Task: estimate the PBEsol+DMFT result for YMnGe2 (Cmcm) (remark: not the ground state).
Answer: largest lasting magnetic moment of any d shell in the paramagnetic regime 2.181 μB and largest equal-time local magnetic moment of any d shell 2.672 μB

Task: estimate the GGA-PBEsol result for Fe2PdNi5 (Pbam) (-1% biaxial strain in the (001) plane).
Answer: average volume per atom 11.1 Å^3/atom

Task: estimate the PET-MAD-S 1.6 (machine-learned potential) result for Na₂TlInBr₄ (Imma).
Answer: average volume per atom 31.4 Å^3/atom

Q: What does GGA-PBEsol give for YLuFe₂In₄ (Amm2)?
A: The average DOS within approximately ±0.2 eV of the Fermi level is 0.899 states/eV per atom, the spin polarization around the Fermi energy is -45.60 % and the largest local spin magnetic moment μ_spin is 2.070 μB.

Task: estimate the GGA-PBEsol result for Sc3Si (Pm-3m).
Answer: average volume per atom 19.2 Å^3/atom

Q: What does r²SCAN give for MgCdBe₂Te₄ (P3m1) (remark: doubtful)?
A: The electron band mass is 0.23 m0.

Q: What does r2SCAN+D4 give for Cs2US4 (I4/mmm) (remark: without LO-TO splitting)?
A: The highest-frequency Γ mode without LO–TO splitting is 353 1/cm.

Q: What does mBEEF give for Zr₂PtNi (P2₁/m)?
A: The average DOS within approximately ±0.2 eV of the Fermi level is 0.520 states/eV per atom.

Task: estimate the vdW-DF2 result for Si₂HCl₅ (P2₁/c).
Answer: theoretical minimum direct energy gap 4.693 eV

Q: What does PET-OMAD-S (machine-learned potential) give for Ti4ZnRh (P4/nmm) (-0.75% uniaxial strain along [110])?
A: The strain energy E_s is 0.317 meV atom⁻¹ and the tension-positive uniaxial stress is -0.879 GPa.

Task: estimate the TASK result for SrSbAsO₆ (P312).
Answer: theoretical band-gap energy 4.82 eV

Task: estimate the SCAN+rVV10 result for La2BiAs (P4/mmm) (at 0.5 GPa).
Answer: average DOS within approximately ±0.2 eV of the Fermi level 0.083 states/eV per atom